DFT results

Within r²SCAN, LuMnNi3Cu (R3m, #160) is found to have a mass per unit volume of 9.67 g/cm³, an atomisation energy per atom of 4.55 eV atom⁻¹ and a D(EF) of 0.512 per eV per atom.
Within r²SCAN, LiCuMgF6 (P-31c, #163) is found to have a calculated minimum vertical gap between the valence and conduction bands of 2.12 eV.
Within r²SCAN, Gd3Ga5O12 garnet (remark: the magnetic order is undecided) is found to have a total magnetic moment per atom of 0.00 μ_B/atom.
Within r²SCAN+D4, C2O2S3 (P21, #4) is found to have a total magnetic moment per atom of 0.00 μ_B/atom.
Na2OsSbO6 (P21/c, #14) was studied in r²SCAN, where its total magnetic moment per atom equals 0.00 μ_B/atom.
Within r²SCAN, TlBa2O3Br (P4/nmm) is found to have a mass per unit volume of 6.80 g/cm³, an E_compound − E_competing phases of -9 meV/atom and an atomisation energy per atom of 4.41 eV atom⁻¹.
TmAlF6 (Imma, #74) was studied in GGA-PBE, where its V/N equals 19.0 Å3/atom.
Within r²SCAN+D4, Bi2Ge2As2Se3 (P-3m1) is found to have a V/N of 26.8 Å3/atom.
Within r²SCAN, NaHfReH6 (F-43m) is found to have a total magnetic moment per atom of 0.00 μ_B/atom.
Within r²SCAN, KLiMn2As2 (P4/nmm, #129) is found to have a total magnetic moment per atom of 0.00 μ_B/atom.
Within r²SCAN, TlAuS2 (P4/mbm) is found to have a mass per unit volume of 7.67 g/cm³, an E_compound − E_competing phases of 12 meV/atom and an atomisation energy per atom of 3.10 eV atom⁻¹.
Sr3Pb2Mn5O15 (R-3, #148) was studied in r²SCAN+U, where its V/N equals 13.8 Å3/atom.
Within G₀W₀@r²SCAN, BeSiO3 (Cmce, #64) is found to have a calculated Eg,dir − Eg (G0W0, no excitonic effects) of 0.00 eV.
Within r²SCAN+D4, ZrNbTe4 (P2/m, #10) (remark: the magnetic order is undecided) is found to have a largest atomic magnetic moment of 0.10 μB, a saturation magnetisation μ_0M_s of 0.01 T, an unsigned degree of spin polarisation at EF of 9 % and a magnetic energy difference ΔE = E_other − EFM (lowest-energy other order) of -2 meV per magnetic atom.
Within r²SCAN, Zr4Bi3 (I-43d) is found to have a ΔHf of -0.42 eV atom⁻¹.
Y3Pt4Al7 (Immm, #71) was studied in r²SCAN, where its V/N equals 18.4 Å3/atom.
Li2BaSrBr6 (Pm, #6) was studied in BEEF-vdW, where its ΔHf equals -1.99 eV atom⁻¹.
CsTlHfO3 (Cmcm, #63) was studied in r²SCAN, where its mass per unit volume equals 7.05 g/cm³, its E_compound − E_competing phases equals 29 meV/atom and its atomisation energy per atom equals 5.38 eV atom⁻¹.
When LaI3 (Cmcm) is measured, the cohesive energy is 3.67 eV per atom (heats of formation). When LaI3 (orthorhombic, Cmcm) is measured, the density is 5.6 g/cm³ (298 K). Within r²SCAN, LaI3 (P-6) is found to have a mass per unit volume of 4.25 g/cm³ and an atomisation energy per atom of 3.68 eV atom⁻¹.
MgCoFe4O8 (R3m, #160) was studied in r²SCAN+U, where its total magnetic moment per atom equals 0.50 μ_B/atom.
Within G₀W₀@r²SCAN, NaPS3 (Cc, #9) is found to have a min. Eg^dir (G0W0, r2SCAN start) of 4.61 eV and a difference between the direct and fundamental band gaps (G0W0 from r2SCAN) of 0.28 eV.
Within PBE0, BaLu2F8 (C2/m, #12) is found to have a calculated bandgap energy of 10.16 eV.
Within r²SCAN, Rb2MnCl5 (P4/mmm, #123) is found to have a V/N of 30.5 Å3/atom.
Sr3Ta2O8 (R-3m, #166) was studied in HSE, where its calculated bandgap energy equals 5.74 eV.